DFT results

With HSE06, we obtain for ZrN [P-62m] (on the lattice of ZrO) a calculated VBM–CBM gap of 0.00 eV. As measured, unstrained ZrN (NaCl type, Fm-3m) has a band gap of 0 eV (a metal, no gap).
Calculations on C20H12N4S4 [C2/c] with HSE06+D3(BJ) (remark: doubtful: the cell isn't fully relaxed) yield a calculated VBM–CBM gap of 1.92 eV.
With HSE06@PBE, we obtain for Hf3ZrO8 [P-4m2] (-2% biaxial strain in the (001) plane) a calculated VBM–CBM gap of 6.48 eV.
Calculations on MoSn3Se8 [P3m1] (on the lattice of MoSn3S8) with HSE06 yield a calculated VBM–CBM gap of 0.00 eV.
Calculations on V2Pt3 [Immm] (+3% biaxial strain in the (100) plane) with PBEsol yield a calculated VBM–CBM gap of 0.00 eV.
With HSE06, we obtain for Zr2Co3Ni [R-3m] a calculated VBM–CBM gap of 0.00 eV.
Calculations on Hf3ZrPd4Ge4 [Pm] with HSE06 yield a calculated VBM–CBM gap of 0.00 eV.
With HSE06, we obtain for Sc3Si [Pm-3m] a calculated VBM–CBM gap of 0.00 eV.
With r2SCAN, we obtain for stannite Cu2ZnSiS4 [I-42m] (+1.6% biaxial strain in the (110) plane) a calculated VBM–CBM gap of 1.55 eV. Experimentally, unstrained Cu2ZnSiS4 (orthorhombic, wurtzite-derived, Pmn21) has a band gap of 2.94 eV.
Calculations on MgHgSi2As4 [Fmm2] with LDA yield a calculated VBM–CBM gap of 0.00 eV.
With r²SCAN+rVV10, we obtain for HfZrSi2O8 [Cm] (on the lattice of HfZrTi2O8) a calculated VBM–CBM gap of 4.44 eV.
Calculations on Y2Se3 [P-3m1] with sX-LDA yield a calculated VBM–CBM gap of 1.52 eV.